DFT results

We ran DFT (PBE) on a CoTe(11$\bar{2}$0) slab (space group P6$_{3}$/mmc) (5.9-Å-thick slab) and found that its E$_{vac}$ − E$_{F}$ is 4.64 eV.
Measurements on BN (cubic, F-43m) find an electron affinity of -0.3 eV. We ran DFT (PBEsol) on a zinc-blende BN(110) slab (11.5-Å-thick slab) and found that its electron affinity is 4.32 eV.
When ordered Sr$_{0.5}$Ca$_{0.5}$SnO$_{3}$ (space group Fm$\bar{3}$m) is calculated with revPBE, the θ$_{D}$ from elastic constants is 536.3 K.
We ran DFT (PBEsol) on a NiIrGe$_{2}$(010) slab (space group P2$_{1}$/m) (5.4-Å-thick slab) and found that its E$_{surf}$ is 1.80 J m-2.
When a CdSb(010) slab (space group Pbca) (8.3-Å-thick slab) is calculated with DFT (PBEsol), the electron affinity is 3.91 eV.
We ran MACE-MPA-0 (machine-learned potential) on a neutral Ta-on-Hf antisite in HfTaC2 (space group R-3m) (28-atom cell, from the pure elements) and found that its E$_{f}$ is 0.90 eV.
We ran PBE+D3(BJ) on an isolated sheet of Bi$_{2}$Te$_{3}$ (space group R$\bar{3}$m) (2 layers thick) and found that its avg. NN distance r$_{NN}$ is 3.098 Å, its out-of-plane distance between the outermost atoms is 17.71 Å and its avg. interlayer spacing is 10.17 Å.
When AgCuO (space group Cmme) is calculated with DFT (PBE), the average bond length from Ag to its 2 closest atoms is 2.146 Å.
We ran DFT (PBEsol) on a half-Heusler FeTiSb(110) slab (10.4-Å-thick slab) and found that its E$_{vac}$ − E$_{F}$ is 4.16 eV.
When NiPtCoFe (space group Pmmm) is calculated with EAM (force field), the isotropic shear modulus μ (Hill approximation) is 51.73 GPa, the polycrystalline Young's modulus (Hill) is 142.0 GPa and the ν$_{VRH}$ is 0.372.
When TiCuAl4 (space group Amm2) is calculated with EAM (force field), the volume is 16.1 A^3/atom.
We ran optB88-vdW on a HfAlN$_{2}$F(11$\bar{2}$0) slab (space group P$\bar{6}$m2) (6.6-Å-thick slab) and found that its ionization potential (IP) is 4.63 eV.
We ran DFT (LDA) on a film with its surfaces parallel to the (001) planes of Ni$_{2}$Fe$_{3}$ (~13 Å thick ({100} of the parent tetragonal lattice), outermost Ni replaced by Co) and found that its theoretical electronic band gap is 0.00 eV.
We ran DFT (PBEsol) on a Si$_{3}$GeSn$_{2}$(100) slab (space group Imm2) (film thickness: 6.1 Å, termination: H) and found that its electron affinity is 3.76 eV.
We ran DFT (PBE) on substitutional Br on the Se site (4-fold site) in ordered BaFe$_{2}$S$_{1.5}$Se$_{1.5}$ (space group Amm2) (site fraction 1/6) and found that its electronic density of states near the Fermi level (within about 0.4 eV) is 0.703 states/eV per atom, its spin polarization near the Fermi level is -10.20 %, its total spin magnetic moment of the cell is 21.24 μB and its largest single-site spin moment (m$_{max}$) is 2.770 μB.
We ran DFT (r2SCAN) on cementite-type Pd$_{3}$P and found that its electronic density of states near the Fermi level (within about 0.4 eV) is 0.349 states/eV per atom.